Compound & Space group & Theory & Density of states at the Fermi level [per eV per atom] \\
\hline
Mg$_{4}$Rh$_{2}$GaAl & P$\bar{6}$m2 & r2SCAN meta-GGA & 0.58 \\
Rh6In2N & Fm-3m & r2SCAN meta-GGA & 0.72 \\